Ta₄N₃ (I4/mmm), Cd dopant on a N site (Cd_{N}), vacancy-ordered rock-salt structure, lowest-energy inequivalent site
functional: PBEsol on r2SCAN geometries
remark: not checked against measurements
solution energy (against bulk Cd and N2): 10.14 eV

AlMo₃ (Pm3̄n), B at a vacancy trap on the Mo sublattice, B in a 11Mo+1Al shell, one Al atom on an Mo site, vacancy-formation cost included, α-rhombohedral B and elemental Mo as reservoirs
functional: RPBE on rescaled r2SCAN geometries
remark: not checked against measurements
solution energy (without zero-point energy): 2.49 eV

Ti₃SiC₂ (P6₃/mmc), Os dopant on a Si site (Os_{Si})
functional: RPBE on r2SCAN geometries
remark: not checked against measurements
solution energy (against bulk Os and bulk Si): 1.23 eV

interstitially incorporated Ru in amorphous La₂Hf₂O₇, q = +2, midgap Fermi level, mean over the most stable site in each supercell
functional: r2SCAN meta-GGA
remark: not checked against measurements; a learned potential made the glass; the glass settled further in some cells
solution energy (against bulk Ru): 2.68 eV
solution energy (against a free Ru atom): -3.60 eV

interstitially incorporated Co in amorphous Zr₂Al₂O₇, q = +1, midgap Fermi level, mean over the most stable site in each supercell
functional: r2SCAN meta-GGA
remark: not checked against measurements; a learned potential made the glass
solution energy (against bulk Co): 1.00 eV
solution energy (against a free Co atom): -3.62 eV

interstitially incorporated Rh in amorphous Ta₃N₅, q = +2, midgap Fermi level, mean over the most stable site in each supercell
functional: PBEsol on r2SCAN geometries
remark: not checked against measurements; a learned potential made the glass
solution energy (against bulk Rh): -0.42 eV
solution energy (against a free Rh atom): -7.10 eV

densified a-SiO₂ with one extra Co atom, q = 0, average of the lowest-energy sites of the cells
functional: HSE06 on r2SCAN geometries
remark: not checked against measurements; the glass is a bond-switching model
solution energy (against a free Co atom): -0.96 eV

added gallium atom in amorphous SiO₂ with OH/Si = 1/6, q = 0, average of the lowest-energy sites of the cells
functional: DD-PBE0 on r2SCAN geometries
remark: not checked against measurements; the glass is a bond-switching model
solution energy (against a free Ga atom): -0.76 eV